Calculated properties

A C atom (in C5H13OSi; bonded to 3 H and Si; one of 2 alike) of the adsorbed product of the step O-SiMe2(NMe2)* + iPrOH → O-SiMe2(OiPr)* + HNMe2 (earlier: SiMe2(NMe2)2 binds at O-H and loses NMe2 as HNMe2) on α-cristobalite SiO₂ (101) with silanol number αOH = 4.9 nm⁻² (single silanols) (adsorbate coverage of 0.61 per nm²) was studied in PBEsol ΔSCF on r2SCAN+rVV10 geometries (remark: not checked against measurements; the product may have lower forms), where its core-level C 1s binding-energy shift (relative to C bonded to 3 H and Si in gaseous SiMe2(NMe2)2) equals 0.52 eV.

Within HSE06 ΔSCF on r2SCAN+rVV10 geometries, a C atom (bonded to O and 2 C, and to O of the surface) of intact adsorbed acetylacetone (enol) on (1̄11)-oriented monoclinic HfO₂ after surface hydroxylation (2.3 × 10¹⁴ terminal and 2.3 × 10¹⁴ bridging OH groups/cm²) (adsorbate coverage of 0.76 per nm²) (remark: not checked against measurements; at best metastable, as a reacted form is lower; a bond of the surface opens) is found to have a core-level C 1s binding-energy shift (relative to C bonded to O and 2 C in gaseous Hacac, 1.31, 1.38 and 1.49 Å from its heavy neighbours) of -0.05 eV.